## PtPdCu$_{6}$ (P4/mmm), neutral Pd-on-Pt antisite defect, pure-element reservoirs, 32-atom supercell
GGA-PBEsol results
E$_{f}$: 0.13 eV

## CsMgInAs2 (C2/m), neutral Cs vacancy, 30-atom cell, from the pure elements
HSE results
remark: doubtful: it includes the strain energy of another functional's geometry
E$_{f}$: 2.71 eV